Computed values

Compound	Space group	System	Theory	Remark	Result
SiO$_2$(101) (α-cristobalite, single SiOH: 4.9 nm⁻²)	-	surface O atom (bonded to Si, and to Ir of the adsorbate; 0.4 Å below the adsorbate-free surface's top heavy atom) beside the adsorbed product of the step O-H* + Ir(MeCp)(chd) → O-Ir(chd)* + MeCpH (chd = 1,3-cyclohexadiene), coverage 0.61 × 10¹⁴ cm⁻²	r²SCAN+rVV10	the product may have lower forms	O–Si bond length 1.62 Å; distance from surface O to the bonded Ir atom of the adsorbate 1.92 Å
Si(111) with a full top-site H termination (one H per top Si atom) after adsorbing 2.6 HCl per nm²	-	1.15 nm² slab cell	r²SCAN+rVV10	a rebuilt layer, which a real surface needn't reach; from a provisional projection	pre-modification mean ICOHP of intact back bonds to Si for lifted surface Si coordinated by 3 added Cl -5.55 eV; ICOHP_avg of the unbroken back bonds to Si following modification (raised surface Si bearing 3 added Cl) -5.63 eV
an extra Ga atom in amorphous Ni50Ta50	-	relaxed from the largest voids, mean over sites	RPBE on r²SCAN geometries	not checked against measurements; a learned potential made the glass	formation energy in the Ga-rich limit (bulk Ga reference) 0.11 eV
vanadium	Im$\bar{3}$m, No. 229	interstitial B atom, energetically preferred site, surrounded by 6 V, B chemical potential set by rhombohedral α-B	r2SCAN	this method missed its lab check on heats of solution; run without spin, though r2SCAN would give the crystal moments	dissolution energy neglecting zero-point vibrations 0.03 eV
product complex in the VOCl$_2$ + CH$_3$Cl abstraction channel of the gas-phase VOCl$_3$ + CH$_3$ reaction	-	spin doublet	r²SCAN-D4//ωB97X-D3(BJ)	not checked against measurements	enthalpy minus the summed enthalpies of the isolated reactants, all at 298 K -63.2 kJ/mol
cleavage of the Si–Sn bond by aqueous HF$_2$⁻ in the SiH$_2$(OH)-SnH$_3$ cluster model of SiGeSn	-	3 extra explicit H2O, [etchant] = 1 M, associative pathway	PBE0-D3(BJ)/SMD//B3LYP-D4	this method missed its lab check; no saddle was found, so a constrained structure stands in for it	ΔG$_{TS1}$ relative to the sum of the isolated reactants (Si–F bond making, T = 25 °C) 51.0 kJ/mol
baddeleyite-type hafnium oxide	-	complex formed by W replacing Hf and a vacant O site, O site with 3 Hf ligands, mean bond length 2.08 Å, net spin moment 2 μB when the charge is 0 and 3 μB when it is -1, metastable geometry at charge 0	r2SCAN	such energies were too low in their lab check	vertical PL energy, conduction band electron captured by the defect at q = 0 0.13 eV; vertical photoionisation energy for electron release from charge state -1 1.99 eV
amorphous phase of InGaZnO$_4$	-	reaction In-O + HF → In-F + H-O of one molecule with one In-O bond, typical In–O bond of 2.15 Å, with 5 O around the attacked In and 1 Ga, 1 Zn and 2 In on the leaving O, at angles of 105°, 106° and 120° to the bond	PBE0-D3(BJ) on r²SCAN+rVV10 geometries	a learned potential made the glass; the molecule falls apart with no barrier; the attacked bond doesn't fully break	theoretical cell bandgap at the Γ point after the reaction 3.25 eV
near-interface carbon interstitial in Al$_2$O$_3$/4H-SiC(0001)	-	3.1 Å into a-Al$_2$O$_3$ from interface 1 (Si-face 4H-SiC(0001)/Al$_2$O$_3$), coordinated by 1 Al and 2 O in charge state +2, by 4 Al in charge state -4	r2SCAN	one site in one model; includes a wider rearrangement of the stack; the defect moves or rebonds away from this site; not converged with the cell's size; its depth differs with its charge; the same calculation in HSE06 missed its lab check	spacing of the (q/q−1) and (q+1/q) charge transition levels, U_eff = ε(q/q−1) − ε(q+1/q), at q = -3 1.13 eV
rhombohedrally stacked bilayer WSi$_2$N$_4$ (AbBcBbA–BcCaCcB)	-	P = 4 GPa along the layer normal, ABC notation starting at the bottom, uppercase for anion sites	r²SCAN+rVV10	not checked against measurements	valence band edge E$_v$ at the zone centre relative to the vacuum above the top surface -4.869 eV; contribution of layer 1 from the bottom to the valence band maximum 95 %; contribution of layer 2 from the bottom to the valence band maximum 5 %; CBM energy at the K point referenced to the top-surface vacuum level -2.927 eV; layer-resolved CBM weight (layer 1, numbered bottom to top) 0.00 %; layer-resolved CBM weight (layer 2, numbered bottom to top) 100 %
clean AlAs(001)-c(4×4)β	-	neutral Sb atom on As's site, 1.28 nm² cell	HSE06-D3(BJ)//r²SCAN+rVV10	r2SCAN+rVV10 missed its lab check	segregation energy from the eighth atomic layer to the top atomic layer (negative if favourable) -1.06 eV; segregation energy from the eighth atomic layer to the second atomic layer (a fourfold site next to two anions) (negative if favourable) -0.49 eV; segregation energy from the eighth atomic layer to the second atomic layer (a threefold site next to one anion) (negative if favourable) -0.57 eV; E$_{seg}$(8→4) (negative = favourable) -0.19 eV; energy change on moving the substituent from the eighth atomic layer to the sixth (negative if favourable) 0.04 eV
O penetration into Pt(111)	-	10.6 oxygen adatoms per square nanometer (5 per cell), all left on the surface but the most weakly bound, which moves from its best surface site to its best buried site no deeper than 2.15 Å	rev-vdW-DF2	not checked against measurements; the layer reconstructs the surface, and other reconstructions may be lower	effective barrier for the overall process, ZPE not included 1.79 eV; ZPE correction to the activation energy -0.03 eV; pre-exponential factor at 300 °C 8.7e+12 s⁻¹